First-principles data

| Crystal | Case | Method | Remark | Result |
|---|---|---|---|---|
| the reaction Rh(EtCp)(chd)* → Rh(chd)* + (EtCp)* on Rh(111) precovered with 5.7 NH per nm² | 1.57 nm² cell, chd: 1,3-cyclohexadiene | rev-vdW-DF2 | this method missed its lab check on clean surfaces' barriers; DFT didn't follow the whole path | activation barrier relative to the adsorbed reactant 2.03 eV; saddle-point energy with respect to the gaseous reactant 1.03 eV |
| reaction TiCpCl3* → Ti(cyclo[CCHCHCHCH])Cl3* + H* on Al-terminated γ-TiAl(110) precovered with 17.5 Al per nm² | simulation cell of 1.37 nm² in the surface plane | RPBE//rev-vdW-DF2 | an adsorbed state may be short-lived; the barrier may be too low, as DFT didn't follow the whole path; the saddle is mainly another motion than the bond's breaking | activation barrier relative to the adsorbed reactant 1.23 eV |
| elementary step Ir(CH$_2$CHCH$_2$)(CO)$_3$* → Ir(CO)$_3$* + CH$_2$CHCH$_2$* on Ir(111) in the presence of 3.1 preadsorbed CH$_2$CHCH$_2$ per nm² | simulation cell of 1.61 nm² in the surface plane | optB88-vdW//rev-vdW-DF2 | the same calculation in rev-vdW-DF2 missed its lab check on clean surfaces' barriers; a bond is so stretched that an adsorbate may be little more than its pieces; a ligand is bound by another atom than usual; the barrier may be far too high, as the path may not begin at the reactant's lowest pose | activation barrier relative to the adsorbed reactant 0.62 eV |
| reaction Ni(CH2CHCH2)(Cp)* → Ni(Cp)* + CH2CHCH2* on Ni/Si-terminated NiSi(111) precovered with 3.5 CH3 per nm² | simulation cell of 1.16 nm² in the surface plane | optB88-vdW//rev-vdW-DF2 | the same calculation in rev-vdW-DF2 missed its lab check on clean surfaces' barriers; the layer rearranges into a higher form than its reference, and a lower one may exist; DFT didn't follow the whole path | activation barrier relative to the adsorbed reactant 0.44 eV; saddle-point energy with respect to the gaseous reactant -0.89 eV |
| Al(iPr-amd)(CH$_3$)(ads) → Al(CH$_3$)(ads) + iPr-amd(ads) on Ni$_2$Al$_3$(10$\bar{1}$1) with Al termination | iPr-amd: N,N'-diisopropylacetamidinate | RPBE//rev-vdW-DF2 | DFT didn't follow the whole path | activation barrier relative to the adsorbed reactant 1.38 eV |
| the reaction HCHO* → HCO* + H* on Mo(110) precovered with 1.1 PhMe per nm² | 1.75 nm² cell | optB88-vdW//rev-vdW-DF2 | the same calculation in rev-vdW-DF2 missed its lab check on clean surfaces' barriers | activation barrier relative to the adsorbed reactant 0.42 eV; E$_a$ of the reverse step, with the products adsorbed apart as the reference 0.87 eV |
| reaction SiH$_3$CH$_3$* → CH$_3$* + SiH$_3$* on Si-terminated CoSi$_2$(111) precovered with 1.8 PF$_3$ per nm² | simulation cell of 1.12 nm² in the surface plane | RPBE//rev-vdW-DF2 | the reactant is unbound in this method, so this means little | activation barrier relative to the adsorbed reactant 1.91 eV |
| reaction Ru(CH2CHCH2)2(cod)* → Ru(CH2CHCH2)(CH2CCH2)(cod)* + H* on Ru(0001) precovered with 7.5 O per nm² | 1.59 nm² cell, cod: 1,5-cyclooctadiene | RPBE//rev-vdW-DF2 | the reactant is unbound in this method, so this means little | activation barrier relative to the adsorbed reactant 1.24 eV |
| decomposition of adsorbed Ru(cyclo[CCHCHCHCHCH]) to an adsorbed ruthenium atom and adsorbed cyclo[CCHCHCHCHCH] on the RuAl(110) surface terminated by both aluminum and ruthenium | - | rev-vdW-DF2 | this method missed its lab check; an adsorbate's ring lies on the surface, and has nearly left its metal; the saddle has no imaginary mode on a rigid slab | activation barrier relative to the adsorbed reactant 1.39 eV |
| surface reaction Al(N(CH$_3$)$_2$)(C5H5)(ad) → Al(C5H5)(ad) + N(CH$_3$)$_2$(ad) on Al-terminated NiAl (100) | - | rev-vdW-DF2 | this method missed its lab check; an adsorbate's ring lies on the surface, and has nearly left its metal | activation barrier relative to the adsorbed reactant 1.08 eV |
| reaction Ti(cyclo[CCHCHCHCH])(N(CH3)2)3* → Ti(N(CH3)2)3* + cyclo[CCHCHCHCH]* on Si/Ti-terminated C54-TiSi2(131) (axes a < b < c) | - | rev-vdW-DF2 | this method missed its lab check; an adsorbate's ring lies on the surface, and has nearly left its metal; the barrier may be too low, as DFT didn't follow the whole path | activation barrier relative to the adsorbed reactant 0.56 eV |
| reaction Ti(CH3)Cp2* → Ti(CH3)(Cp)* + (Cp)* on Si-terminated TiSi(210) (axes b < c < a) | - | rev-vdW-DF2 | this method missed its lab check; the barrier may be too low, as DFT didn't follow the whole path | activation barrier relative to the adsorbed reactant 0.21 eV |
| decomposition of adsorbed MoP(PF$_3$)$_2$ to adsorbed MoP(PF$_3$) and PF$_3$ over the Mo/N-terminated (001) surface of β-Mo$_2$N | - | r2SCAN+rVV10//rev-vdW-DF2 | the same calculation in rev-vdW-DF2 missed its lab check; the barrier may be too low, as DFT didn't follow the whole path | activation barrier relative to the adsorbed reactant 1.33 eV |
| reaction AlH(N(CH3)2)* → Al(N(CH3)2)* + H* on Al-terminated D023-ZrAl3(110) | - | r2SCAN+rVV10//rev-vdW-DF2 | the same calculation in rev-vdW-DF2 missed its lab check | activation barrier relative to the adsorbed reactant 0.75 eV |
| SiH$_3$Cl* dissociation to SiH$_2$Cl* + H* on the (112) face of Si-terminated tetragonal MoSi$_2$ carrying 4.0 PF$_3$ per nm² | simulation cell of 1.24 nm² in the surface plane | RPBE//rev-vdW-DF2 | an adsorbed state may be short-lived; the layer has a lower arrangement that the search missed; the search may have missed a lower arrangement of the layer; the reactant is unbound in this method, so this means little | activation barrier relative to the adsorbed reactant 0.70 eV |